First-principles data

Within r²SCAN, Si incorporated on the N sublattice (Si(N)) (site 2 of 4) in In₃N₂P (space group P1) (site fraction 1/16) is found to have a cell length a of 3.769 angstrom, a b of 6.258 angstrom, a c-axis length of 9.745 angstrom and a volume change per atom of 1.643 %.
Cl incorporated on the S sublattice (Cl(S)) (site 2 of 6) in AgBiP₂S₆ (space group P1̄) (site fraction 1/24) was studied in r²SCAN, where its cell length a equals 6.464 angstrom, its b equals 7.319 angstrom, its c-axis length equals 9.927 angstrom, its mean dopant–nearest-neighbour distance equals 2.080 angstrom and its volume change per atom equals 0.869 %.
Ru substituting for Ag in alpha′-Ag3In (space group Pm-3m) (1 in 24) was studied in r²SCAN, where its cell length a equals 4.174 angstrom, its avg. dopant–NN distance (12 neighbors) equals 2.916 angstrom and its volume change per atom equals -0.800 %.
Bi incorporated on the Nb sublattice (Bi(Nb)) (site 2 of 2) in alpha-diniobium carbide (space group Pnma) (site fraction 1/16) was studied in GGA-PBEsol, where its cell length a equals 10.98 angstrom, its b equals 3.100 angstrom, its c-axis length equals 4.955 angstrom, its avg. dopant–NN distance (3 neighbors) equals 2.470 angstrom and its volume change per atom equals 2.005 %.